Computed values

compound & system & functional & remark & ΔE_r for forming the adsorbed products from the non-interacting reactants [eV] \\
\hline
hydroxylated m-ZrO2(-111) with 4.5 bridging OH/nm² & reaction [C5H7O2]* + Zr(NMe2)4 → NMe2* + [C5H7O2]Zr(NMe2)3* (Zr(NMe2)4 = tetrakis(dimethylamido)zirconium) at a full inhibitor layer of acetylacetone (enol) (bound by Hacac + OH* → C5H7O2* + H2O; 3.0 per nm²), 1.33 nm² supercell & HSE06-D3(BJ)//r²SCAN+rVV10 & not checked against measurements; other bonds change too & 1.74 \\